Calculated properties

We ran optB88-vdW//rev-vdW-DF2 on the surface reaction SiH3SiHSiH3_ads → SiH3SiH_ads + SiH3_ads on NbSi2(10-12), Si termination (remark: not checked against measurements) and found that its reaction energy relative to isolated adsorbed species, without coadsorbate interactions is -0.57 eV.
We ran r²SCAN+rVV10 on the reaction O-H* + Hf(NMe2)4 → O-Hf(NMe2)3* + HNMe2 (Hf(NMe2)4 = tetrakis(dimethylamido)hafnium) on non-crystalline HfO2 with 6.7 surface OH groups per square nanometer (1.19 nm² surface unit cell) (remark: one patch of a glass that a learned potential made) and found that its dTS(H–N) of the bond formed in the reaction is 1.50 Å, its dTS(Hf–O) of the bond formed in the reaction is 2.56 Å, its dTS(O–H) of the bond cleaved in the reaction is 1.10 Å, its dTS(Hf–N) of the bond cleaved in the reaction is 2.18 Å and its lower bound on the saddle-point imaginary frequency is 164 cm-1.
When interstitial C at the asymmetric 53-degree grain boundary (12 -10 -2 3)/(-4 -6 10 13) in hcp Ru (stability rank 24 (of 123 sites, from the most stable down) by ML interatomic potential, 0.77 solute atoms per nm² of area) is calculated with RPBE (remark: not checked against measurements), the segregation energy relative to the most stable bulk Ru site (negative = bound) is -0.69 eV.
We ran r²SCAN on r²SCAN+rVV10 geometries on substitutional Ta_Hf defect at the (100) 180° domain wall of Pca2_1 Hf0.5Zr0.5O2 (with the tetragonal pattern reversed and the polar layers in register, cations ordered in planes that alternate along c, charge +1, defect at (0, 0, 0) of the non-polar parent's cell, one defect per 51 Å² of wall, wall moving with oxygen crossing the cation plane) (remark: not checked against measurements; uncorrected for its images' field, which can attract the wall) and found that its energy barrier for the domain wall to step through the defect in the easier direction is 0.168 eV, its activation energy for the domain wall to step through the defect (harder direction) is 0.234 eV, its overall barrier to wall passage through the defect, lower-barrier direction is 0.191 eV and its ΔE_barrier for the DW to pass the defect, overall, harder direction is 0.234 eV.
When the gas-phase reaction La(tBu)3 → LaH(tBu)2 + Me2C=CH2 is calculated with transition-state theory on CCSD(T)//PBE0-D3(BJ) (remark: not checked against measurements; the saddle lies below the separated products), the lg(k∞/s⁻¹) at T = 200 °C is 7.6, the lg(k∞/s⁻¹) at T = 300 °C is 8.5 and the lg(k∞/s⁻¹) at T = 400 °C is 9.2.
We ran DFT (LDA) on wurtzite-type Al0.67Sc0.33N with boron substituted on 8.33% of the cation sites (single-domain (0001) epitaxial film, -2% biaxial strain, alloy modeled by one Al28Sc16B4N48 SQS) (remark: not checked against measurements) and found that its piezoelectric tensor element e33 is 1.58 C/m2, its piezoelectric tensor element e31 is -0.90 C/m2, its piezoelectric tensor element e15 is -0.39 C/m2 and its effective e31 of a clamped film is -1.90 C/m2.
When the reaction Ti(N(CH3)2)2(NH3)Cl* → Ti(N(CH3)2)2Cl* + NH3* on N/Ti-terminated TiN(100) is calculated with harmonic transition-state theory on r²SCAN+rVV10//rev-vdW-DF2 (remark: the same calculation in rev-vdW-DF2 missed its lab check on barriers; no saddle was found on the path), the base-10 logarithm of the forward reaction rate constant in s⁻¹ at 200 °C is 8.0, the base-10 logarithm of the forward reaction rate constant in s⁻¹ at 300 °C is 9.0, the base-10 logarithm of the forward reaction rate constant in s⁻¹ at 400 °C is 9.6 and the log10 kb (s⁻¹ per site, unit coverages) at 300 °C is 9.7.
We ran ωB97M-V//ωB97X-D3(BJ) on the gas-phase dissociation AlF2I⁻ → AlFI⁻ + F (remark: not checked against measurements) and found that its D(0 K) is 5.21 eV.